Calculated properties

formula; space group; system; method; remark; result
baddeleyite-type hafnium(IV) oxide; -; defect pair of a sulfur atom occupying an oxygen lattice site and a tantalum atom occupying a hafnium lattice site, charge 0, spin 1/2, on the O site with 3 Hf at a mean 2.08 Å, about C1 symmetry, nucleus: S with 1 Ta at 2.32 Å, 2 Hf at 2.38 to 2.53 Å and 1 O at 2.66 Å, part of the defect, 2.32 Å from the atom with the most spin; r²SCAN on HSE06 geometries; -; net spin on the atom (in its Voronoi cell) 0.032 electrons
CH3O adsorbate on Ru(10-15) predosed with 2.2 tmm per square nanometre; -; 1.35 nm² cell, tmm: trimethylenemethane; RPBE//rev-vdW-DF2; "the same calculation in rev-vdW-DF2 missed its lab check on clean surfaces; the layer rearranges into a lower form than its reference; the search may have missed a lower arrangement of the layer"; "formation energy (against CH4(g), H2O(g) and H2(g)) 0.93 eV; change in adsorption energy from the clean surface (positive if weaker) 0.27 eV"
reaction (Cp)* → CHCHCHCHCH* on Co/Si-terminated CoSi2(110); -; -; rev-vdW-DF2; this method missed its lab check; activation barrier from the adsorbed reactant 0.83 eV
clean Ir(111); -; reaction Ru(EtCp)2 → Ru(EtCp)* + EtCp* (dissociative adsorption), in-plane supercell area 1.02 nm²; r²SCAN+rVV10; not checked against measurements; "reaction energy (from the separated reactants to the product) -3.36 eV; reaction energy (from the separated reactants to the product, at the best site found) -3.51 eV"
reaction of the NH2O⁻ anion with SiH2(OH)–GeH3 (model compound for SiGe) that cleaves the Si–Ge linkage in water; -; extra explicit waters: 3, etchant: 1 M, mechanism: associative; ωB97M-V/C-PCM//B3LYP-D4; this method missed its lab check; Gibbs energy of the product complex relative to the separated reactants (25 °C) -97.8 kJ/mol
single Y atom on freestanding pristine monolayer 1H-MoTe2; -; -; HSE06+rVV10 on r²SCAN+rVV10 geometries; "the same calculation in r2SCAN+rVV10 missed its lab check; at its deepest site the atom has taken the place of one Mo, which it pushed off"; binding energy (at its deepest site, against the free atom, positive if bound) 3.94 eV
gas-phase dissociative electron attachment e⁻ + WCl5(OSiMe3) → WCl4(OSiMe3) + Cl⁻; -; -; r²SCAN-D4//ωB97X-D3(BJ); not checked against measurements; thermochemical threshold energy at 0 K -0.99 eV
the gas-phase oxidative addition IrCp(CO) + HBr → IrHCpBr(CO); -; -; ωB97X-D3(BJ); -; "Hirshfeld charge on the Ir in the first reactant 0.03 e; Br-H distance (reacting bond in the second reactant) 1.42 Å; Br-H Mayer bond order (reacting bond in the second reactant) 0.99; Hirshfeld charge on the Br in the second reactant -0.10 e"
HfCp(NMe2)3 adsorbed on hydroxylated bixbyite In2O3(111), with 3.4 bridging OH per nm²; -; molecular adsorption, coverage 0.56 nm⁻²; HSE06-D3//r²SCAN+rVV10; "not checked against measurements; a bond of the surface opens"; adsorption energy (negative if bound) -1.65 eV
C-type scandium sesquioxide; -; gold interstitial, in the lowest-energy configuration along its migration path; r²SCAN; "a rival form or path lies close; not checked against measurements"; "lowest principal value of the elastic dipole (positive if it expands the crystal) (charge +1, Fermi level at the valence band top) 11.9 eV; middle principal value of the elastic dipole (positive if it expands the crystal) (charge +1, Fermi level at the valence band top) 17.5 eV; highest principal value of the elastic dipole (positive if it expands the crystal) (charge +1, Fermi level at the valence band top) 21.0 eV"
2H-moly disulfide; -; defect pair of a selenium atom occupying a sulfur lattice site and a hydrogen interstitial, 2H polytype, at the measured lattice, charge -1, Cs symmetry, local vibrational mode: the 2nd highest of 3, a bend or wag of H across its bond to S; r²SCAN; -; "share of the mode's kinetic energy (on the defect's H) 0.97; share of the mode's kinetic energy (on an S 1.44 Å from the defect's H) 0.02; angle of the motion from the c axis (for the defect's H) 38 degrees"
freestanding (0001)-oriented film of wurtzite AlN (P63mc, 6 cation layers thick); -; cell: 2×2, cell area: 33 Å², adsorbates per cell: 2 × (F⁻ on positive face + H⁺ on negative face); r²SCAN on r²SCAN+rVV10 geometries; "not checked against measurements; includes the effect of the field from its faces' net charge; the bare film is only metastable"; energy change from the bare film (per pair of charges put on the faces, taking up HF, negative if favorable) -6.329 eV
CH3CH2I* → CH2CH2I* + H* on Rh(111) precovered with 1.3 hfac nm⁻²; -; 1.57 nm² cell, hfac: hexafluoroacetylacetonate; harmonic transition-state theory on r²SCAN+rVV10//rev-vdW-DF2; "the same calculation in rev-vdW-DF2 missed its lab check on clean surfaces' barriers; the slab's lower magnetic state isn't used; further bonds break past the saddle"; "log10 of the forward rate constant in s⁻¹ (200 °C) 6.2; log10 of the forward rate constant in s⁻¹ (300 °C) 7.3; log10 of the forward rate constant in s⁻¹ (400 °C) 8.1"
Pca2₁ Hf0.25Zr0.75O2 with 3.12% Ba on cation sites, compensated by vacancies on 1.56% of O sites; -; zero external stress, single Zr24Hf7BaO63 SQS cell, concerted ferroelectric switching by O migration across the cation layers via Pbcm; GGA-PBEsol; "the same calculation in r2SCAN+rVV10 missed its lab check; real films switch at far lower fields"; "intrinsic coercive field from the path's steepest slope (forward) 15.5 MV/cm; intrinsic coercive field from the path's steepest slope (backward) 16.3 MV/cm"
gaseous CH2FCHF2; -; name: 1,1,2-trifluoroethane; binary-encounter-Bethe (BEB) theory on G0W0 levels//ωB97X-D3(BJ); this method missed its lab check; peak total electron-impact ionization cross section 7.85 Å²
hexagonal La2O3; P-3m1; C on La's site, net spin 0 μB at charge -1 and 1 μB at charge -2, in a metastable form at charge -1; HISS; "it has rearranged away from the named sites; one charge is never the lowest (negative U); the same atoms are lower as another defect; this method missed its lab check"; "transition level above valence band (-1/-2) 4.99 eV; transition level below conduction band (-1/-2) 0.90 eV"